DFT results

Au on the Hf site (Au_Hf) in monoclinic hafnium(IV) oxide (space group No. 14) (total magnetization (μB): 1 for q = -4, 0 for q = -5) was studied in r²SCAN (remark: it has rearranged away from the named sites; one charge is never the lowest (negative U); an unsure charge correction; the host also self-traps holes; such energies were too low in their lab check), where its classical (Franck-Condon) emission energy for radiative hole capture at charge -5 equals 2.29 eV.